Computed values

crystal & case & theory & remark & log10 of the reactive sticking coefficient at 300 °C, neglecting site blocking by the layer \\
\hline
reaction Ru(EtCp)(dmpd)* → Ru(cyclo[C(CHCH3)CHCHCHCH])(dmpd)* + H* on Ru(0001) precovered with 7.5 O per nm² & 1.59 nm² cell, dmpd: 2,4-dimethylpentadienyl & harmonic transition-state theory on r2SCAN+rVV10//rev-vdW-DF2 & the same calculation in rev-vdW-DF2 missed its lab check on clean surfaces' barriers; the barrier may be too high, as the path starts above the reactants' lowest state; any barrier to entering the layer is left out; may be too fast, as any rise to the separated fragments isn't counted & 0.0 \\
NH$_3$* → NH$_2$* + H* on Mo(110) precovered with 1.1 C$_6$H$_6$/nm² & surface cell area 1.75 nm² & harmonic transition-state theory on optB88-vdW//rev-vdW-DF2 & the same calculation in rev-vdW-DF2 missed its lab check on clean surfaces' barriers; any barrier to entering the layer is left out & -0.6 \\